{"formula": "NbSi2 (niobium disilicide)", "sg": "P6222", "case": "Cd_Si defect", "xc": "r²SCAN", "remark": "not checked against measurements", "solution energy of Cd relative to bulk Cd and bulk Si [eV]": 2.18}
{"formula": "WN", "sg": "Pm-3m", "case": "Sc on W's site, rich limits set by the pure elements or spontaneous vacancies, ignoring other compounds", "xc": "PBEsol on r2SCAN geometries", "remark": "not checked against measurements", "defect formation energy of dissolved Sc, W-rich chemical potentials, bulk Sc reference [eV]": -0.58, "defect formation energy of dissolved Sc, N-rich chemical potentials, bulk Sc reference [eV]": -1.67}
{"formula": "Pt (platinum)", "sg": "Fm-3m", "case": "Ar at a vacancy trap site, Ar adjacent to 12 Pt, incl. vacancy formation, μ_Ar from Ar(g)", "xc": "PBEsol on rescaled r2SCAN geometries", "remark": "not checked against measurements; run without spin, though r2SCAN would give the crystal moments", "energy of solution ΔE_sol (ZPE not included) [eV]": 5.76, "ΔE_sol (with r2SCAN ZPE correction) [eV]": 5.80}
{"formula": "RhSi", "sg": "Pnma", "case": "Ag on Rh's site", "xc": "PBEsol on r2SCAN geometries", "remark": "not checked against measurements", "solution energy of Ag relative to bulk Ag and bulk Rh [eV]": 2.21}
{"formula": "added Sb atom in a-W39Si23N38", "case": "relaxed from the largest voids, site-averaged", "xc": "RPBE on r2SCAN geometries", "remark": "not checked against measurements; a learned potential made the glass; the glass settled further at some sites", "incorporation energy with respect to bulk Sb [eV]": 1.44}
{"formula": "Zr (zirconium)", "sg": "P63/mmc", "case": "Mn_i defect", "xc": "optB86b-vdW on r2SCAN geometries", "remark": "not checked against measurements", "E_sol(Mn) vs. bulk Mn [eV]": 1.13}
{"formula": "added La atom in a-MgAl2O4", "case": "charge state +1, E_F at midgap, averaged over the lowest-energy site of each cell", "xc": "DD-PBE0 on r2SCAN geometries", "remark": "not checked against measurements; a learned potential made the glass; charge or spin leaves the guest in some cells", "formation energy with μ_La set to the energy of an isolated La atom [eV]": -4.96}
{"formula": "CoSi2 (cobalt disilicide)", "sg": "Fm-3m", "case": "Be_i defect", "xc": "RPBE on r2SCAN geometries", "remark": "not checked against measurements", "E_sol(Be) vs. bulk Be [eV]": 0.65}